Calculated properties

Crystal & Case & Method & Remark & E$_{seg}$(Si) relative to a mid-film site (negative means segregation is preferred) [eV per Si] \\
\hline
vacuum-separated Hf$_{0.5}$Zr$_{0.5}$O$_2$ (010) slab containing 6 cation planes and constructed from the non-centrosymmetric orthorhombic structure (space group Pca2_1) & polar axis c, Hf and Zr in alternate planes, 2×1 cell, bare, doped with 1 Si for Hf per 53 Å² cell, dopants in the outermost cation layer & one-shot HSE06 on r²SCAN+rVV10 orbitals and geometries & the same calculation in r2SCAN+rVV10 missed its lab check & -1.292 \\